Calculated properties

gas-phase dissociative electron attachment e⁻ + AlMe2(acac) → AlMe(acac)⁻ + CH3, acac: acetylacetonato / CCSD(T)//ωB97X-D3(BJ) (remark: not checked against measurements; a ground state's spin is unsure) / thermochemical threshold energy at 0 K 2.90 eV
α-aluminium oxide (space group R-3c), carbon-on-oxygen substitution, N↑ − N↓ equivalent to 1 μB at q = +3 and 0 μB at q = +2 / HSE06 + one-dimensional multiphonon theory (remark: it has rearranged away from the named sites; the repulsion is overstated; such values missed their lab check badly, and real capture can be far faster) / direct multiphonon capture cross-section at 300 K (hole capture at charge +2) 1.3e-21 cm² / direct multiphonon capture cross-section at 150 K (hole capture at charge +2) 3.3e-23 cm² / direct multiphonon capture cross-section at 450 K (hole capture at charge +2) 8.3e-21 cm² / direct multiphonon capture coefficient at 300 K (hole capture at charge +2) 1.1e-14 cm³/s / activation energy of the capture cross-section near 300 K (hole capture at charge +2) 0.12 eV
hydroxylated α-cristobalite SiO<sub>2</sub>(101) (single silanols, 4.9 OH/nm²), band of the symmetric C-H stretch of CH3 bonded to C (one mode per cell) at the reacting site after the step O-SiMe3* + ZnEt2 → O-ZnEt* + SiMe3Et (earlier: SiMe3(NMe2) binds at O-H and loses NMe2 as HNMe2), 1.6 nm² supercell / rev-vdW-DF2 (remark: the product may have lower forms) / mean length of the stretching bonds 1.103 Å
hydroxylated m-HfO<sub>2</sub>(001) with 7.6 bridging OH per nm², reaction O-H* + BCl3 → O-BCl2* + HCl (first ligand exchange), 1.06 nm² surface cell / HSE06-D3(BJ)//r2SCAN+rVV10 (remark: not checked against measurements) / adsorption energy before reaction (negative if bound) -2.18 eV / reaction energy (from the separated reactants to the separated products) -1.77 eV / reaction energy (from the separated reactants to the adsorbed products, before desorption) -2.30 eV / desorption energy of the gaseous product 0.53 eV
V_O with added S near the a-ZrO<sub>2</sub>/a-Al<sub>2</sub>O<sub>3</sub> interface, 0.1 Å into the a-Al<sub>2</sub>O<sub>3</sub> from interface 1 / HISS (remark: one site in one model; includes a wider rearrangement of the stack; a lower structure may be missing; not checked against measurements) / passivation reaction energy (negative if exothermic) exchanging atoms with orthorhombic S8 (Fermi level at mid-gap of amorphous ZrO2) 1.03 eV / passivation reaction energy (negative if exothermic) from H2S, releasing H2 (Fermi level at mid-gap of amorphous ZrO2) 1.53 eV
bare Ge(100), with buckled dimers (p(2×2)), Al atom (bonded to O and 2 C, and to Ge of the surface) of intact adsorbed AlMe2(OiPr), coverage 0.78 per nm² / HSE06 ΔSCF on r2SCAN+rVV10 geometries (remark: its lab check passed, but had no case like this; its calibration, in a metal, may not carry over) / core-level Al 2p3/2 binding energy (from the vacuum level of the adsorbate-free surface, calibrated to one measured line) 77.50 eV
HCO adsorbed on Ir(111) precovered with 1.9 hfac per nm², 1.61 nm² cell, hfac: hexafluoroacetylacetonate / optB88-vdW//rev-vdW-DF2 (remark: the same calculation in rev-vdW-DF2 missed its lab check on clean surfaces) / formation energy (against CH4(g), H2O(g) and H2(g)) 1.13 eV
amorphous In-Ga-Zn oxide (In:Ga:Zn = 1:3:2), Ga atom (bonded to 4 O; 2.96 Å from the defect) at an O vacancy holding one H (charge +1; as H on metal; the missing O was bonded to 2 Ga and 2 Zn; nearest metals Zn at 1.7 Å, Ga at 1.9 Å, Ga at 2.3 Å, Zn at 2.4 Å and Ga at 3.4 Å) / DFT-r2SCAN (remark: not checked against measurements; a learned potential made the glass; without the cell's charged background, about 0.2 eV higher per unit of positive charge; with the core hole its sign may differ) / initial-state Ga 1s binding-energy shift (relative to its element's mean in the defect-free film) 0.17 eV / initial-state Ga 1s binding-energy shift (relative to the same atom without the defect) -0.04 eV